{"compound": "amorphous Ga2O3 (a-Ga2O3)", "system": "O atom (neighbours Ga at 1.76 Å (which has 4 O), Ga at 1.84 Å (4 O), Ga at 2.31 Å (5 O); 2.77 Å from the defect) at an O vacancy (charge +2; the missing O was bonded to 3 Ga; nearest metals Ga at 2.1 Å, Ga at 2.4 Å, Ga at 3.0 Å, Ga at 3.2 Å and Ga at 3.5 Å), broadening of 1 eV, energy axis shifted so the ZnO peak matches experiment", "method": "r2SCAN with half a core hole", "remark": "not checked against measurements; a learned potential made the glass; the structure isn't a minimum in HSE06; includes a lasting rearrangement of the glass", "cross section at the 1st of 2 maxima in the O K-edge NEXAFS spectrum [Mb]": 1.19, "oxygen K-edge photoabsorption cross section at peak 2 of 2 [Mb]": 0.79}
{"compound": "BP", "space_group": "F-43m", "system": "non-dissociated screw dislocation, Burgers vector 1/2⟨110⟩, line along ⟨110⟩, core structure: glide set, reconstructed with a double period, dipole array with cores 16 Å apart", "method": "dielectric-dependent r2SCAN hybrid on r2SCAN geometries", "remark": "not checked against measurements", "E/L (core + elastic) [eV/Å]": 1.759}
{"compound": "c-Si", "system": "substitutional Sc (ScSi), charge 0, spin 1/2, about Cs symmetry, nucleus: Si with 4 Si at 2.35 to 2.36 Å, 7.17 Å from the atom with the most spin, mean of 2 alike", "method": "PBEsol on HSE06 geometries", "remark": "sensitive to the k-mesh; the isotropic part lacks core polarization", "²⁹Si isotropic hyperfine coupling constant [MHz]": -2.46, "anisotropic part b of the silicon-29 hyperfine interaction (where A∥ = a + 2b) [MHz]": -1.34}
{"compound": "o-Hf0.5Zr0.5O2(100)/a-Al2O3 heterostructure", "system": "O atom (bonded to 3 Al at 1.76 to 1.85 Å; 4.7 Å into the amorphous Al2O3 from the interface) in a stack", "method": "HSE06 ΔSCF", "remark": "atoms' shifts narrowly missed their lab check; one small model of the interface; the alloy is an ordered stand-in; includes this model's interface dipole", "O 1s core-level shift relative to the mean binding energy inside orthorhombic Hf0.5Zr0.5O2 [eV]": 1.43}
{"compound": "Al(C2H5)2Cl adsorbed on Al-terminated γ-TiAl(110)", "method": "rev-vdW-DF2", "remark": "this method missed its lab check; some starts fell apart, so it may be short-lived", "energy of adsorption (negative = exothermic) [eV]": -1.50, "reaction energy to form it from solid aluminum and gaseous CH4, HCl and H2 [eV]": 0.23}
{"compound": "clean Mo(110)", "system": "reaction Mo(cht)(CO)3 → Mo(cht)(CO)2* + CO* (Mo(cht)(CO)3 = tricarbonyl(cycloheptatriene)molybdenum), cell footprint 1.12 nm²", "method": "rev-vdW-DF2//r2SCAN+rVV10", "remark": "not checked against measurements", "reaction energy with the products still adsorbed and the surface annealed, referenced to the separated reactants [eV]": -5.57}
{"compound": "V_N near the Si3N4/Si(111) interface", "system": "d = 1.2 Å from interface 2 into a-Si3N4, local coordination 3 × Si", "method": "HISS", "remark": "one site in one model; shallow levels aren't counted", "energetically favored charge state with E_F at the VBM of silicon [e]": 1, "most stable charge state for a Fermi level at the Si conduction-band edge [e]": -1}
{"compound": "Br-terminated Ge(100)-(2×1) (one Br per dimer atom)", "system": "etch step (*Ge)GeBr3 → *GeBr + GeBr2(g) (GeBr2 leaving; once the site has reacted with 2 Br2), computational cell spanning 1.28 nm² in the surface plane", "method": "r2SCAN+rVV10", "remark": "includes the strain of a crowded layer; may include the relief of strain in an etched pit; other bonds change too", "zero-point correction to the reaction energy (to the separated products) [eV]": -0.04}
{"compound": "an isolated pair of neutral As and I atoms", "system": "lowest electronic state found, the interaction energy over the bare nuclei's repulsion", "method": "scalar-relativistic r2SCAN", "remark": "not checked against measurements", "screening function φ(2.2 Å)": -0.000156, "screening function φ(2.4 Å)": -0.000235}
{"compound": "bare Rh(111)", "system": "N atom (in NH2; bonded to 2 H, and to 2 Rh of the surface; one of 2 alike) of the adsorbed product of the step N2H4 → NH2* + NH2* (N2H4 dissociates at its N-N bond), coverage 1.01 per nm²", "method": "RPBE ΔSCF on r2SCAN+rVV10 geometries", "remark": "the product may have lower forms", "Fermi-referenced N 1s XPS binding energy calibrated to a single measured peak [eV]": 398.11}
{"compound": "gaseous RhCl(OH)", "system": "name: chloro(hydroxo)rhodium", "method": "binary-encounter-Bethe (BEB) theory on Hartree-Fock orbitals with an ωB97M-V threshold", "remark": "not checked against measurements; Hartree-Fock's electronic state may differ from DFT's", "12 eV total electron ionisation (EI) cross-section [Å²]": 0.362, "15 eV total electron ionisation (EI) cross-section [Å²]": 1.41, "20 eV total electron ionisation (EI) cross-section [Å²]": 3.48, "30 eV total electron ionisation (EI) cross-section [Å²]": 6.42, "50 eV total electron ionisation (EI) cross-section [Å²]": 8.96, "70 eV total electron ionisation (EI) cross-section [Å²]": 9.62}
{"compound": "the reaction Al(CH3)ClF* → Al(CH3)Cl* + F* on Al/Ir-terminated IrAl(110)", "method": "rev-vdW-DF2", "remark": "this method missed its lab check", "activation energy (E_a) relative to the adsorbed reactant state [eV]": 1.05, "transition-state energy referenced to the vapour-phase reactant [eV]": -1.01}
{"compound": "4H-SiC", "system": "missing Si atom complexed with a missing C atom (VSi–VC), 4H polytype, charge -3, spin 1/2, on the hexagonal site of C and the quasi-cubic site of Si, about Cs symmetry, nucleus: Si with 3 C at 1.87 to 1.90 Å, with the most spin", "method": "HSE06", "remark": "the isotropic part lacks core polarization", "²⁹Si isotropic hyperfine coupling constant [MHz]": -423, "anisotropic part b of the silicon-29 hyperfine interaction (where A∥ = a + 2b) [MHz]": -49.6}
{"compound": "a-In–Ga–Zn–O with cation ratio In:Ga:Zn = 2:1:1", "system": "Ga atom (bonded to 4 O; 3.64 Å from the defect) at interstitial H (charge +1; as a hydroxyl; nearest metals In at 2.7 Å, In at 2.7 Å, In at 2.8 Å, In at 3.2 Å and Ga at 3.4 Å)", "method": "r2SCAN", "remark": "not checked against measurements; a learned potential made the glass; without the cell's charged background, about 0.2 eV higher per unit of positive charge; with the core hole its sign may differ", "initial-state Ga 1s core-level binding energy shift relative to the Ga average in the defect-free film [eV]": 0.02, "Ga 1s BE shift (initial state only, same atom, defective minus pristine) [eV]": 0.12}
{"compound": "the reaction MoOCl4* → MoOCl3* + Cl* on Si-terminated Mo5Si3(110)", "method": "harmonic transition-state theory on optB88-vdW//rev-vdW-DF2", "remark": "the same calculation in rev-vdW-DF2 missed its lab check on barriers; a bond is so stretched that an adsorbate may be little more than its pieces; it probably has a faster way to split", "log10 of the reverse rate constant in s⁻¹ at 300 °C, per site at unit coverages": 1.1}
{"compound": "monoclinic (P21/c) HfO2 with Mg on 3.12% of the cation sites and compensating vacancies on 1.56% of the O sites", "system": "clamped to the polar phase's (111) plane at -1% biaxial strain, in its own lowest orientation, one quasi-random Hf31MgO63 cell", "method": "r2SCAN", "remark": "not checked against measurements; the monoclinic phase is strongly distorted", "smallest pseudocubic lattice constant [Å]": 5.045, "intermediate-length cell edge in the pseudocubic setting [Å]": 5.161, "length of the longest pseudocubic cell edge [Å]": 5.373}